ordered Mg<sub>0.5</sub>Zn<sub>0.5</sub>Te [P-4m2] | r²SCAN+rVV10 | 3d orbital population per Zn atom (occupied states) 10 | DOS-weighted average of E − E<sub>VBM</sub> over occupied Zn 3d states -6.51 eV | 5s orbital population per Te atom (occupied states) 1.9 | DOS-weighted average of E − E<sub>VBM</sub> over occupied Te 5s states -10.53 eV | 5p orbital population per Te atom (occupied states) 5.2 | DOS-weighted average of E − E<sub>VBM</sub> over occupied Te 5p states -1.87 eV